| crystal | space group | theory | remark | result |
|---|---|---|---|---|
| Cmc21 Ge2ON2(100) on Imma Zn2SnO4(011) [spinel (111)] | - | r2SCAN+rVV10 with HSE06 band edges | - | ΔEv (Ge2ON2 relative to Zn2SnO4) 0.366 eV; ΔEc (Ge2ON2 relative to Zn2SnO4) 2.01 eV |
| ScNi6In6 | P6/mmm | r²SCAN | - | cell volume per atom 16.0 Å3/atom |
| β-Al0.25Ga1.75O3/β-Al0.75In0.5Ga0.75O3 on β-Al0.75In0.5Ga0.75O3(001) | - | a dielectric-dependent hybrid + spin-orbit coupling | - | ΔEc (β-Al0.75In0.5Ga0.75O3 relative to β-Al0.25Ga1.75O3) -0.0204 eV; calculated bandgap of β-Al0.25Ga1.75O3 4.95 eV; calculated bandgap of β-Al0.75In0.5Ga0.75O3 4.94 eV |
| rhombohedral LaAlO3(10-14) covered by Mo(110) | - | r2SCAN+rVV10 with HSE06 band edges | this method failed a lab check: a barrier's change between two metals on one substrate | electron Schottky barrier 1.23 eV; hole Schottky barrier 4.01 eV |
| β-MoTe2(001) grown on AlF3(11-20) | - | r2SCAN+rVV10 | - | shortest interatomic distance across the interface 3.12 Å; dipole potential step across the interface -0.0574 eV |
| Al2OSc6 | Fm-3m | BEEF-vdW | - | cell volume per atom 19.2 Å3/atom |
| cubic ZnS(110) grown on SbI3(01-12), lattice match 3 | - | r2SCAN+rVV10 | - | work of separation per unit area 0.200 J/m2; shortest interatomic distance across the interface 2.79 Å; dipole potential step across the interface 0.297 eV |
| Sb(0001) grown on SrCl2(111) | - | r2SCAN+rVV10 | - | shortest interatomic distance across the interface 3.60 Å; dipole potential step across the interface 0.0151 eV |
| 1L-W0.25Mo0.75Se2/1L-MoSe2 | - | r2SCAN+rVV10 with HSE06 band edges | this method failed a lab check: barrier for holes | ΔEv (MoSe2 relative to W0.25Mo0.75Se2) -0.102 eV |
| Mo2B(001) grown on Si(110), lattice match 2 | - | r2SCAN+rVV10 | - | shortest interatomic distance across the interface 2.38 Å; dipole potential step across the interface -0.218 eV |
| BBe5LiO8Zn(102) slab | P-42m | r²SCAN | may be polar | γ_surf 1.45 J/m2 |
| 1L-PdSe2/1L-MoSe2 | - | r2SCAN+rVV10 with HSE06 band edges | - | ΔEc (PdSe2 relative to MoSe2) 0.129 eV |
| Fm-3m NaCl(100) on C2/c CaGa4O7(110) | - | r2SCAN+rVV10 | - | work of separation per unit area 0.811 J/m2; shortest interatomic distance across the interface 2.20 Å; dipole potential step across the interface -0.966 eV |
| MgCl2(0001) grown on SnO2(100) | - | r2SCAN+rVV10 | - | work of separation per unit area 0.227 J/m2; shortest interatomic distance across the interface 3.13 Å; dipole potential step across the interface -0.307 eV |
| SrF2(110)/BaZnO2(01-12) interface | - | r2SCAN+rVV10 with HSE06 band edges | - | ΔEv (SrF2 relative to BaZnO2) -3.40 eV; ΔEc (SrF2 relative to BaZnO2) 1.69 eV |
| ZnSe(110)/WSe2(0001) interface | - | r2SCAN+rVV10 with HSE06 band edges | - | ΔEv (ZnSe relative to WSe2) -0.975 eV; ΔEc (ZnSe relative to WSe2) -0.0489 eV |
| BaS(100)/CdTe(100) interface | - | r2SCAN+rVV10 with HSE06 band edges | - | ΔEv (BaS relative to CdTe) -1.33 eV; ΔEc (BaS relative to CdTe) 0.448 eV |
| KAlF4(102)/SnSe(100) (Pnma) interface | - | r2SCAN+rVV10 with HSE06 band edges | - | ΔEv (KAlF4 relative to SnSe) -5.90 eV; ΔEc (KAlF4 relative to SnSe) 2.81 eV |
| Ti2C(100) grown on MgO(100) | - | r2SCAN+rVV10 | - | shortest interatomic distance across the interface 2.14 Å; dipole potential step across the interface 2.54 eV |
| P4/nmm HfSiS(001) on R-3c Al2O3(01-12) | - | r2SCAN+rVV10 | this method failed a lab check: work of separation | work of separation per unit area 0.994 J/m2 |
| Co2OTi4 | Fd-3m | r²SCAN | - | modulus of elasticity in shear 94 GPa; E 242 GPa |
| AlN(10-10) covered by tetragonal MoO2(100), lattice match 2 | - | r2SCAN+rVV10 with HSE06 band edges | this method failed a lab check: a barrier's change between two metals on one substrate | electron Schottky barrier 3.49 eV; hole Schottky barrier 2.15 eV |
| trigonal GeO2(10-10)/Si2N2O(100) interface | - | r2SCAN+rVV10 with HSE06 band edges | - | ΔEv (GeO2 relative to Si2N2O) -1.48 eV; ΔEc (GeO2 relative to Si2N2O) -2.70 eV |
| Ga2O6Ti7 | C2/m | r²SCAN | - | driving force (−ΔE) for reaction with solid copper 0.00 eV per Cu atom; weight gain in the first step of copper uptake 0.0 % |
| Sc3MgO | Pm-3m | r²SCAN | - | density 3.24 g cm⁻³; atomization energy per atom 4.65 eV/atom; N(EF) 0.518 per eV per atom |
| PrMg2(111) grown on hexagonal GaN(10-10) | - | r2SCAN+rVV10 | - | shortest interatomic distance across the interface 2.63 Å; dipole potential step across the interface -0.714 eV |
| KCl(110)/AgGaTe2(110) interface | - | r2SCAN+rVV10 with HSE06 band edges | - | ΔEv (KCl relative to AgGaTe2) -3.66 eV; ΔEc (KCl relative to AgGaTe2) 1.88 eV |
| RbF(100)/SrN6(011) interface | - | r2SCAN+rVV10 with HSE06 band edges | - | ΔEv (RbF relative to SrN6) -1.37 eV; ΔEc (RbF relative to SrN6) 1.46 eV |
| PdCoO2(01-15) grown on Nb2Se(001) | - | r2SCAN+rVV10 | - | work of separation per unit area 2.57 J/m2; shortest interatomic distance across the interface 2.08 Å; ΔΦ (PdCoO2 relative to Nb2Se) 0.548 eV |
| Cu(110) grown on Sr2PdO3(001) | - | r2SCAN+rVV10 | this method failed a lab check: work of separation | work of separation per unit area 1.42 J/m2 |
| Pm-3m BaMoO3(110) on Pnma SrHfO3(001), fit 3 | - | r2SCAN+rVV10 with HSE06 band edges | this method failed a lab check: a barrier's change between two metals on one substrate | electron Schottky barrier 2.01 eV; hole Schottky barrier 3.73 eV |
| P6/mmm LaCu2(10-10) on Pnma La2TiO5(001) | - | r2SCAN+rVV10 with HSE06 band edges | this method failed a lab check: a barrier's change between two metals on one substrate | electron Schottky barrier 0.646 eV; hole Schottky barrier 4.45 eV |